Calculated properties

According to DFT (LDA), V2CO [R-3m] (remark: without LO-TO splitting) has a maximum zone-center phonon frequency (no LO-TO splitting) of 796 1/cm.
According to DFT-PBEsol, hexagonal Laves phase Mg2Ca (10-10) (16.2 Å thick layer) has a density of states within about 0.2 eV of the Fermi energy of 0.757 states/eV per atom.
At the DFT-PBE level, Te2As2S (010) [C2/m] (5.8 Å thick layer) shows a ⟨d_NN⟩ of 2.456 angstrom, a film thickness (nucleus to nucleus) of 4.268 angstrom and a minimum interatomic distance of 2.240 angstrom.
According to PBE+D3(BJ), the (100) surface of lanthanum aluminum telluride LaAlTe3 [I-4m2] (6.6 Å thick layer) (remark: doubtful: it includes the strain energy of another functional's geometry) has a specific surface energy of 0.66 J m⁻².